| compound | symmetry | system | theory | net magnetic moment [μB/atom] |
|---|---|---|---|---|
| K3MoI6 | Fm-3m | - | DFT-PBE | 0.30 |
| Cl6 Cu1 Dy1 Tl2 | Fm-3m | same cell size and shape as Cs2DyCuCl6 | DFT-r2SCAN | 0.50 |